Calculated properties

r2SCAN run on monoclinic MnO3Sr2 [C2/c, #15], +2% (001) biaxial strain, out-of-plane dimension fixed (remark: not the ground state) finished: magnetic moment = 0.83 μB per atom
rVV10 run on beta-tin monoselenide [Cmcm, #63], under biaxial strain of +1.5% in the (001) plane (remark: doubtful) finished: electron effective mass = 0.10 electron masses
LDA run on tetragonal CuTiZr2 [P4mm, #99] finished: density of states within about 0.2 eV of the Fermi level = 0.750 states/eV per atom, mean Fermi velocity = 2.391 10⁵ m/s
r2SCAN run on tetragonal CaCrRh2 [P4/mmm, #123], external pressure of 3 GPa finished: density of states within about 0.2 eV of the Fermi level = 0.655 states/eV per atom, mean Fermi velocity = 4.125 10⁵ m/s, spin polarisation near the Fermi level = 32.17 %, largest spin moment on one atom = 2.678 μB, orbital moment of the most magnetic element = 0.012 μB
PET-MAD-S 1.6+D3(BJ) (machine-learned potential) run on monoclinic GeSbSe [C2/m, #12] finished: formation energy = -0.11 eV per atom
PBE0 run on rhombohedral O12Pb2W2Y2Zn [R-3, #148], +1% (0001) biaxial strain, out-of-plane dimension fixed finished: calculated band gap = 4.53 eV
PBEsol run on tetragonal AsLaPt2Sb [P4/nmm, #129] finished: formation energy = -0.95 eV per atom
DD-RSH-CAM run on RbCdInI4Br2 [C2], +0.75% biaxial strain in the (001) plane finished: calculated band gap = 4.02 eV
EAM (force field) run on monoclinic Al6TiW [C2/m, #12] (remark: doubtful: it relaxed to a cell whose proportions differ from the given one's by over 8%) finished: shear modulus (Hill average) = 25.60 GPa, Young's modulus (Hill average) = 69.53 GPa, Poisson's ratio (Hill average) = 0.358, longitudinal speed of sound in a polycrystal = 4.879 km/s, transverse speed of sound in a polycrystal = 2.296 km/s, elastic Debye temperature = 300.3 K
optB86b-vdW run on trigonal C2Pb2Ta3Ti [P3m1, #156] (remark: doubtful: it includes the strain energy of another functional's geometry) finished: formation energy = -0.34 eV per atom
WC run on orthorhombic ordered Sn0.25Ge0.375Si0.375 [Amm2, #38] (remark: doubtful: it includes the strain energy of another functional's geometry) finished: formation energy = 0.10 eV per atom
r2SCAN run on orthorhombic Mg3MoN3 [Cmcm, #63], +1.6% (001) biaxial strain, out-of-plane dimension fixed finished: mean distance to the nearest neighbour = 2.042 Å, shortest distance from Mg to its first shell of neighbours = 2.150 Å, longest distance from Mg to its first shell of neighbours = 2.326 Å